DFT results

According to PET-MAD corrected by r²SCAN, by classical dynamics, CaPbO3 (space group Pnma) (element: O, temperature: 1200, vacancies: 2) has a log10 of O's tracer diffusion coefficient (or its upper limit) at 1200 K with 2% of its sites empty, in dynamics under a potential corrected by DFT of -6.42 cm²/s, a log ionic conductivity of O (or its upper limit) at 1200 K with 2% of its sites empty of -0.72 log₁₀ of S/cm and an activation energy of O's diffusion with 2% of its sites empty, in dynamics under a potential corrected by DFT of 0.61 eV.
According to PET-MAD corrected by r²SCAN, by classical dynamics, ZrHfBa2O6 (space group No. 225) (element: O, temperature: 1200, vacancies: 2) (remark: an upper limit) has a log10 of O's tracer diffusion coefficient (or its upper limit) at 1200 K with 2% of its sites empty, in dynamics under a potential corrected by DFT of -7.62 cm²/s and a log ionic conductivity of O (or its upper limit) at 1200 K with 2% of its sites empty of -2.31 log₁₀ of S/cm.